First-principles data

Q: What does DFT-r2SCAN give for MnRh2Te2Se2 (C2/m)?
A: The mean on-site force constant Φii of Mn is 62 N/m, the mean on-site force constant Φii of Rh is 182 N/m, the mean on-site force constant Φii of Te is 147 N/m and the mean on-site force constant Φii of Se is 106 N/m.

Task: estimate the r2SCAN + SOC result for free holes in baddeleyite-type NbON.
Answer: 600 K Seebeck coefficient when doped to 1e+18 carriers per cubic centimeter 744 uV/K, 600 K Seebeck coefficient when doped to 1e+19 carriers per cubic centimeter 546 uV/K, 600 K Seebeck coefficient when doped to 1e+20 carriers per cubic centimeter 350 uV/K and 600 K Seebeck coefficient when doped to 1e+21 carriers per cubic centimeter 177 uV/K